Simulation summary

Calculations on Pt$_4$SiBi$_2$ in P4/nmm (element: Pt) with r²SCAN, with a core hole yield a mean Pt 4f7/2 core-level binding energy from core-hole calculations of 72.04 eV and a range of Pt 4f7/2 core-level binding energies across sites of 0.74 eV.
Calculations on PaPtP in I4$_1$md (element: Pt) with r²SCAN, with a core hole yield a mean Pt 4f7/2 core-level binding energy from core-hole calculations of 72.92 eV and a range of Pt 4f7/2 core-level binding energies across sites of 0.00 eV.